Computed values

r2SCAN predicts that trigonal Ge2K2O7Pb2 (space group P-3, trigonal) has a high-frequency dielectric constant of 3.48, an ionic dielectric constant of 7.37, an index of refraction (n) of 1.86, an optical anisotropy Δn of 0.176, a sub-bandgap reflectance of 0.091 and a high-frequency polarizability α∞ of 24.8 Å³ per formula unit.

r2SCAN gives ZnTiN2 (space group Pna21) (remark: signs depend on the cell's orientation) a Pockels coefficient r33 of 4.79 pm/V, a Pockels coefficient r23 of -3.54 pm/V, a Pockels coefficient r42 of -2.79 pm/V, a Pockels coefficient r51 of -2.72 pm/V and a Pockels coefficient r13 of -2.53 pm/V.

r2SCAN predicts that SrPtAs (space group P63/mmc) has a Sr-projected mean phonon frequency of 106 cm^-1, a Pt-projected mean phonon frequency of 82 cm^-1 and an As-projected mean phonon frequency of 153 cm^-1.

r2SCAN+rVV10 predicts that monoclinic FeRbSe2 (space group C2/c, monoclinic) has a net magnetic moment μ of 0.00 Bohr magnetons per atom.

r2SCAN gives rhombohedral F2HLi (space group R-3m, rhombohedral) a formation energy of -2.46 eV atom⁻¹. When it is measured, the formation enthalpy is -945.3 kJ/mol (298 K).

r2SCAN gives Y3SiTe2 (space group Immm) a ħω_p of 3.6 eV, a Fermi velocity vF (rms) of 0.64 ×10⁶ m/s, a logarithmic average phonon frequency ω_log of 15 meV, an Allen–Dynes root-mean-square phonon frequency ω2 of 19 meV, an EPC constant λ × second moment of the phonon energy ⟨ω²⟩ of 83 meV² and a phonon energy ħω where cumulative λ(ω) reaches λ/2 of 15 meV.

r2SCAN + SOC predicts that holes in Ag3SbO4 (space group P4122) (remark: The undoped crystal's own electrons and holes change the coefficient by 10 μV/K or more up to 10¹⁹ per cm³ at 300 K, up to 10²⁰ at 600 K and up to 10²¹ at 900 K, and the second set's often at heavier doping and lower temperature too. Those values, of which some even have their sign reversed, hang on the gap, and on giving electrons and holes the same relaxation time. r2SCAN usually makes a gap too narrow. HSE06 gives these bands a gap of 1.04 eV) has a S (900 K, doping 1e+18 cm⁻³) of -161 μV K⁻¹, a S (900 K, doping 1e+19 cm⁻³) of -157 μV K⁻¹, a S (900 K, doping 1e+20 cm⁻³) of -52 μV K⁻¹ and a S (900 K, doping 1e+21 cm⁻³) of 169 μV K⁻¹.

r2SCAN predicts that AuGeAs (space group C2) (at 600 K) has a median phonon group velocity (heat-carrying modes, minimum-κ direction) of 1.2 km/s and a median lifetime of heat-carrying phonons along the direction of lowest thermal conductivity of 58 ps.

r2SCAN+rVV10 and HSE06 gives tetragonal BiKMn (space group P4/nmm, tetragonal) a largest ωLO among the polar modes of 184 cm^-1.

r2SCAN predicts that tetragonal Ba2Ge2OS6Zn (space group P-42_1m, tetragonal) has a pressure coefficient dω/dp of the highest optical phonon of 4.0 cm-1/GPa, a mode gamma of the highest-energy phonon of 0.27, a lowest mode gamma of vibrations at 50 cm-1 or higher of 0.27 and a bulk modulus of 46 GPa.

r2SCAN gives monoclinic GaInS2Se2Zn (space group C2, monoclinic) an elastic constant C44 of 34.9 GPa, an elastic constant C55 of 15.6 GPa, an elastic constant C66 of 33.3 GPa, an elastic constant C15 of -0.4 GPa, an elastic constant C25 of 0.1 GPa and an elastic constant C35 of 0.9 GPa.

r2SCAN gives DyMg3 (space group Fm-3m) a phonon cutoff energy of 31 meV.

r2SCAN gives HfTi7N8 (space group Fm-3m) (at 300 K) (remark: metallic, and in good metals electrons carry most of the heat; the lattice part leaves out scattering by electrons, so may be too high) an electronic heat conductivity λe at room temperature by the Wiedemann–Franz–Lorenz law of 34 W m-1 K-1, a lattice thermal conductivity κL of 19 W m-1 K-1, a lattice thermal conductivity κ_pure of isotopically pure material of 20 W m-1 K-1, a phonon thermal conductivity κph in grains of size 100 nm of 9.8 W m-1 K-1, a phononic thermal diffusivity of 6.0 mm²/s, an isochoric heat capacity per unit volume of 3.17 MJ/(m³ K) and an anharmonic linewidth/frequency (heat-capacity-weighted, %) of 1.4.

r2SCAN+rVV10 gives Ba5P2OS (space group Cmc21) an E above hull of 49 meV atom⁻¹, an E_coh per atom of 4.53 eV atom⁻¹ and a crystal density of 4.71 g/cm^3.

HSE06 + SOC gives holes in orthorhombic C2H6KN4O4P (space group Fdd2, orthorhombic) (remark: The holes are so heavy that they may hop rather than move in bands, which the calculation assumes) a S (600 K, doping 1e+18 cm⁻³) of 809 μV K⁻¹, a S (600 K, doping 1e+19 cm⁻³) of 611 μV K⁻¹, a S (600 K, doping 1e+20 cm⁻³) of 412 μV K⁻¹ and a S (600 K, doping 1e+21 cm⁻³) of 209 μV K⁻¹.

r2SCAN + SOC predicts that electrons in Ca2Al(SO4)2ClF2·4H2O (space group I4/m) has a largest ratio of power factor to scattering time at room temperature of 3.0 ×10¹⁰ W/(m K² s), a largest ratio of power factor to scattering time at 600 K of 8.3 ×10¹⁰ W/(m K² s) and a largest ratio of power factor to scattering time at 900 K of 15 ×10¹⁰ W/(m K² s).

r2SCAN + SOC gives n-type carriers in triclinic HgC12N6H8Br2 (space group P-1, triclinic) (remark: The undoped crystal's own electrons and holes change the coefficient by 10 μV/K or more up to 10¹⁸ per cm³ at 900 K, and the second set's often at heavier doping and lower temperature too. Those values hang on the gap, and on giving electrons and holes the same relaxation time. r2SCAN usually makes a gap too narrow. HSE06 gives these bands a gap of 2.51 eV) a S (300 K, doping 1e+18 cm⁻³) of -659 μV K⁻¹, a S (300 K, doping 1e+19 cm⁻³) of -460 μV K⁻¹, a S (300 K, doping 1e+20 cm⁻³) of -262 μV K⁻¹ and a S (300 K, doping 1e+21 cm⁻³) of -72 μV K⁻¹.

HSE06 + SOC predicts that holes in CoAuSe2 (space group R-3m) has a S (300 K, doping 1e+18 cm⁻³) of 369 μV K⁻¹, a S (300 K, doping 1e+19 cm⁻³) of 183 μV K⁻¹ and a S (300 K, doping 1e+20 cm⁻³) of 58 μV K⁻¹.

r2SCAN+rVV10 and r2SCAN gives orthorhombic KNaSe (space group Pnma, orthorhombic) an electron polaron coupling constant α of 1.76, a polaron binding energy for electrons of 42 meV, an electron polaron effective mass of 0.36 m_0, a hole Fröhlich parameter αh of 4.48, a polaronic binding energy of a hole of 113 meV and an effective LO phonon energy ħω_LO of 24 meV.

r2SCAN gives rhombohedral B6Ba6O18SrZr (space group R-3, rhombohedral) a max. phonon frequency of 1347 cm^-1, a highest zone-centre LO frequency of 1347 cm^-1, a mean phonon frequency of 446 cm^-1, an equivalent Debye temperature for the first phonon frequency moment of 856 K, a maximum phonon gap of 190 cm^-1 and a zero-point energy (ZPE) of 83.0 meV atom⁻¹.

r2SCAN predicts that hexagonal AgBiSSe (space group P6_3mc, hexagonal) has an ordinary refractive index of 3.805 and a refractive index for polarisation parallel to the c-axis of 3.051.

r2SCAN gives monoclinic Na5O6Pu (space group C2/m, monoclinic) a volume of 12.7 Å³/atom.

r2SCAN gives hexagonal Ca10O25V6 (space group P-6, hexagonal) an ordinary refractive index of 1.839 and a refractive index for polarisation parallel to the c-axis of 1.823.

r2SCAN gives rhombohedral GeMgO12S3 (space group R3c, rhombohedral) a max. phonon frequency of 1384 cm^-1.